Computed values

A slab model of the (100) surface of Ag5Pt2 (approx. thickness: 9 Å, orientation: {310} (parent cubic basis)) was studied in v2-sregTM, where its work function equals 4.97 eV.

Within DFT (r2SCAN), the (001) Cu4MgP2 surface in P42/mnm (thickness t = 7.4 Å) (remark: doubtful) is found to have a work function of 5.09 eV.

the (100) Ga2Ti2Mg surface in P4/mbm (thickness t = 3.5 Å) was studied in r²SCAN-L, where its mean density of states in a window of roughly ±0.2 eV centred on EF equals 1.531 states/eV per atom.

Within DFT-PBEsol, Sb on the Se site (SbSe) (next to 1 Ag, 2 Al and 1 Sn) in SnAlAgSe4 in Imma (1/16 substitution) is found to have a substitution energy of 1.76 eV.

Within r²SCAN+SOC, Ga substituting for In in PdNi4In in F-43m (1 in 4) is found to have a mean density of states in a window of roughly ±0.4 eV centred on EF of 1.057 states/eV per atom.

the (100) GaAgAu2Ba surface in I-4m2 (thickness t = 8.9 Å) was studied in hybrid DFT (HSE06) (remark: doubtful: it includes the strain energy of another functional's geometry), where its specific surface energy equals 0.67 J/m^2.

Ti8CN4 in P-4m2 was studied in DFT (r2SCAN), where its mean density of states in a window of roughly ±0.4 eV centred on EF equals 0.516 states/eV per atom.

PdRb2O2 in Cmc21 was studied in DFT (r2SCAN), where its direction-averaged hole mass mh (harmonic mean) equals 2.241 m_0.